1. CuAgCl$_2$ [P-4m2]: PBE0 calculated direct gap E$_g$,dir 2.791 eV